DFT results

With PBEsol+D3(BJ), we obtain for P substituting for Si in SiC [R3m] (under -1% of biaxial strain in the (111) plane, 1 in 16) (remark: doubtful: it includes the strain energy of another functional's geometry) a ΔE_sub of 1.4 eV.
Calculations on a vanadium substitutional on tantalum in Ta2NbGe6 [C222] (1 of 8 replaced) with PBEsol yield a DOS within ~0.4 eV of EF of 0.361 states/eV per atom.
With PBE0, we obtain for diamond-cubic Ge [Fd-3m] a calculated bandgap of 0.6 eV.
With PET-OMAD-S (machine-learned potential), we obtain for InGa2P3 [Cmc21] a volume of 22 Å3/atom.